First-principles data

HSE06 predicts that PuRh3 in Pm-3m has a density of states within about 0.4 eV of the Fermi level of 1.585 states/eV per atom.
WC predicts that LaAg2CdIn in P4/mmm has a density of states within about 0.4 eV of the Fermi level of 0.721 states/eV per atom.